Simulation summary

At the rev-vdW-DF2 level, SiCl$_{2}$ adsorbed on the Mo(110) surface (remark: this method missed its lab check on binding energies) shows a free energy of adsorption with harmonic vibrational contributions at 200 °C and 10 Pa of -1.77 eV, a free energy of adsorption with harmonic vibrational contributions at 300 °C and 10 Pa of -1.52 eV and a free energy of adsorption with harmonic vibrational contributions at 400 °C and 10 Pa of -1.26 eV.